{"formula": "monoclinic Ga2O3", "case": "defect pair of a Zn dopant on a Ga site and a C dopant on an O site (ZnGa–CO), charge 0, spin 1/2, on the Ga site with 4 O at a mean 1.84 Å and the O site with 3 Ga at a mean 1.87 Å, about C1 symmetry, nucleus: Zn with 3 O at 1.88 to 1.95 Å and 1 C at 2.15 Å, part of the defect, 2.15 Å from the atom with the most spin", "xc": "HSE06 hybrid DFT", "remark": "the isotropic part lacks core polarization", "⁶⁷Zn A-tensor principal value closest to zero [MHz]": 60.9, "zinc-67 hyperfine interaction along the principal axis of intermediate coupling strength [MHz]": 62.5, "principal component of A(⁶⁷Zn) with the largest absolute value [MHz]": 96.3}
{"formula": "wurtzite OZn", "sg": "P63mc", "case": "Rh dopant on a Zn site (RhZn), charge 0, spin 3/2, about C3v symmetry, nucleus: Zn with 4 O at 1.96 to 1.98 Å, 3.24 Å from the atom with the most spin, mean of 3 alike", "xc": "HSE06 hybrid DFT", "remark": "the isotropic part lacks core polarization", "⁶⁷Zn A-tensor principal value closest to zero [MHz]": -0.83, "zinc-67 hyperfine interaction along the principal axis of intermediate coupling strength [MHz]": -0.94, "principal component of A(⁶⁷Zn) with the largest absolute value [MHz]": -1.27}
{"formula": "c-In2O3", "case": "defect pair of a Zr dopant on an In site and a Zn dopant on an In site (ZrIn–ZnIn), charge +1, spin 1/2, on the In site with 6 O at a mean 2.19 Å and the In site with 6 O at a mean 2.19 Å, about C1 symmetry, nucleus: Zn with 5 O at 2.05 to 2.18 Å, part of the defect, 2.67 Å from the atom with the most spin", "xc": "HSE06 hybrid DFT", "remark": "the isotropic part lacks core polarization", "⁶⁷Zn A-tensor principal value closest to zero [MHz]": -14.4, "zinc-67 hyperfine interaction along the principal axis of intermediate coupling strength [MHz]": -17.4, "principal component of A(⁶⁷Zn) with the largest absolute value [MHz]": -17.9}